Calculated properties

[DFT-r2SCAN] PrRhGe (space group Pnma): D_calc = 8.62 g/cm³
[DFT-r2SCAN] Zr5Si (space group Cmmm): unscreened intraband plasma energy = 3.74 eV, minimum unscreened plasma energy over polarizations = 2.23 eV, lowest plasmon energy ħω_pl = 16.56 eV, −ε′/ε″ (633 nm) = 0.09, solar-weighted absorptance of an optically thick sample = 39 %, daylight transmittance of a 10 nm film = 20 %
[DFT-r2SCAN] Y2GaSe (space group R-3m): ΔE_f = -1.37 eV atom⁻¹
[DFT-r2SCAN] Ta2RhAu (space group Pmmm): elastic constant C44 = 127 GPa, elastic constant C55 = 21.2 GPa, elastic constant C66 = 135 GPa
[DFT-r2SCAN] Nb2Fe3Rh (space group P63/mmc): ΔE_f = -0.12 eV atom⁻¹
[DFT-r2SCAN] Nb4Ru5Al (space group P4/mmm): real part of the dielectric function at 633 nm = 15, Im(ε) at 633 nm = 28
[r2SCAN+U] BaLaTi2O6 (space group P4/mmm): ΔE_f = -3.50 eV atom⁻¹
[DFT-r2SCAN] Sr3Ga2(SeO3)6 (space group R-3c): Ga 4s PDOS per atom integrated over occupied states = 0.5, occupied Ga 4s band centre relative to the VBM = -6.72 eV, Ga 4p PDOS per atom integrated over occupied states = 0.8, occupied Ga 4p band centre relative to the VBM = -4.63 eV, Se 4p PDOS per atom integrated over occupied states = 2.1, occupied Se 4p band centre relative to the VBM = -4.69 eV
[r2SCAN+rVV10] GeBrF (space group P21/m): n-type DOS effective mass = 0.64 m_e, effective density of states in the conduction band at 300 K = 1.3e+19 cm⁻³, energy difference between the first and second conduction bands = 0.62 eV, hole mass = 0.92 m_e, valence-band density-of-states effective mass = 3.7 m_e, effective density of states in the valence band at 300 K = 1.8e+20 cm⁻³
[DFT-r2SCAN] CsCu(SO4)2 (space group P-1): ΔE_f = -1.41 eV atom⁻¹
[DFT-r2SCAN] LaMgCo2 (space group Amm2): volume = 20.1 A^3/atom
[r2SCAN+U] grattarolaite (Fe3O3(PO4)) (space group R3m): average QTAIM atomic volume of Fe = 8.6 Å3, average QTAIM atomic volume of P = 2.7 Å3, average QTAIM atomic volume of O = 14.2 Å3
[DFT-r2SCAN] Nb3W4Cr (space group P4/mmm): free-carrier plasma frequency = 6.83 eV, root-mean-square Fermi velocity = 7.87 ×10⁵ m/s, ρλ = 8.85 ×10⁻¹⁶ Ω m², lowest plasma frequency ω_p = 5.76 eV, highest plasma frequency ω_p in any direction = 7.30 eV, ρ_0λ along the best axis = 7.80 ×10⁻¹⁶ Ω m²
[r2SCAN+rVV10] C16H12FeN6S4 (space group P21/c): first-neighbor distance r(N–H) = 1.03 Å, first-neighbor distance r(C–H) = 1.08 Å, first-neighbor distance r(C–N) = 1.17 Å, nearest-neighbour C–C distance = 1.36 Å, first-neighbor distance r(C–S) = 1.62 Å, first-neighbor distance r(Fe–N) = 2.06 Å
[DFT-HSE06] HgBr2·H2O (space group Cmc21): calculated min. direct gap = 3.29 eV, calculated E_g (with SOC) = 3.19 eV, calculated minimum vertical band gap in the presence of SOC = 3.28 eV
[DFT-r2SCAN] ZrNbO4 (space group C2/m): average QTAIM atomic volume of Zr = 11.0 Å3, average QTAIM atomic volume of Nb = 10.4 Å3, average QTAIM atomic volume of O = 15.2 Å3
[DFT-r2SCAN] HfGeTe (space group P4/nmm): unscreened intraband plasma energy = 3.67 eV, minimum unscreened plasma energy over polarizations = 1.00 eV, lowest plasmon energy ħω_pl = 18.16 eV, solar-weighted absorptance of an optically thick sample = 58 %, daylight transmittance of a 10 nm film = 41 %, energy width ΔE of the hyperbolic window = 0.64 eV
[r2SCAN+U] In2CrF5 (space group P-1): ratio of bulk modulus to shear modulus = 1.52, longitudinal acoustic velocity = 2.26 km s⁻¹, shear wave velocity = 1.34 km s⁻¹, mean sound speed = 1.48 km s⁻¹, Debye temperature = 173 K, minimum lattice thermal conductivity κ_min = 0.42 W/(m K)
[DFT-r2SCAN] BaCu5Ga7 (space group Imm2): ΔE_f = -0.15 eV atom⁻¹
[DFT-r2SCAN] Sc5Mg4Ag (space group P4/mmm): elastic constant C11 = 81.7 GPa, elastic constant C12 = 44.7 GPa, elastic constant C13 = 48.2 GPa, elastic constant C33 = 65.6 GPa, elastic constant C44 = 54.6 GPa, elastic constant C66 = 55.0 GPa
[DFT-r2SCAN] BaCaSn (space group Pnma): magnitude of the Ca quadrupole coupling constant = 0.364 MHz, highest-frequency Ca NQR line = 0.073 MHz, electric field gradient (EFG) V_zz at tin nuclei = 2.80 ×10²¹ V/m², quadrupole asymmetry parameter for tin = 0.33
[DFT-r2SCAN] Ac2PH2I (space group P-3m1): electronic band gap at the r2SCAN level without SOC = 1.95 eV
[DFT-r2SCAN] Er5Tl3 (space group I4/mcm): average QTAIM atomic volume of Er = 20.8 Å3, average QTAIM atomic volume of Tl = 38.9 Å3
[DFT-HSE06] KNO2 (space group Cm): calculated min. direct gap = 4.58 eV, calculated E_g (with SOC) = 4.54 eV
[r2SCAN+U] Fr2NiF5 (space group P4/mmm): T_MF = 239 K, Curie–Weiss θ = -246 K, bandwidth of spin-wave excitations = 122 meV, maximum spin-wave velocity = 77 km s⁻¹
[DFT-r2SCAN] La2Pt4AuP3 (space group P-4m2): average QTAIM charge of La = 1.71 e, average QTAIM charge of Pt = -0.62 e, average QTAIM charge of Au = -0.35 e, average QTAIM charge of P = -0.19 e
[r2SCAN+U] Sr2NiRuO6 (space group I4/m): ΔE_f = -2.08 eV atom⁻¹
[DFT-r2SCAN] NiCm6Si2S14 (space group P3): electric field gradient (EFG) V_zz at nickel nuclei = 0.72 ×10²¹ V/m², quadrupole asymmetry parameter for nickel = 0.00, magnitude of the Ni quadrupole coupling constant = 2.83 MHz, highest-frequency Ni NQR line = 1.41 MHz
[DFT-r2SCAN] PdSn4 (space group P4/nbm): Pd 4d PDOS per atom integrated over occupied states = 9.3, normalized first moment of the occupied Pd 4d projected density of states about E_F = -3.79 eV, Sn 5s PDOS per atom integrated over occupied states = 1.6, normalized first moment of the occupied Sn 5s projected density of states about E_F = -6.91 eV, Sn 5p PDOS per atom integrated over occupied states = 2.4, normalized first moment of the occupied Sn 5p projected density of states about E_F = -3.42 eV
[DFT-r2SCAN] Sr2MnRh4Ge3 (space group P-4m2): Mn 3d PDOS per atom integrated over occupied states = 5.5, normalized first moment of the occupied Mn 3d projected density of states about E_F = -3.06 eV, Rh 4d PDOS per atom integrated over occupied states = 8.5, normalized first moment of the occupied Rh 4d projected density of states about E_F = -2.69 eV, Ge 4s PDOS per atom integrated over occupied states = 1.5, normalized first moment of the occupied Ge 4s projected density of states about E_F = -9.18 eV
[DFT-r2SCAN] NaLa2AlS5 (space group Cmc21): average QTAIM atomic volume of Na = 8.4 Å3, average QTAIM atomic volume of La = 20.9 Å3, average QTAIM atomic volume of Al = 5.3 Å3, average QTAIM atomic volume of S = 29.6 Å3
[r2SCAN+U] CuTa2O6 (space group P-1): first-neighbor distance r(Ta–O) = 1.80 Å, first-neighbor distance r(Cu–O) = 1.96 Å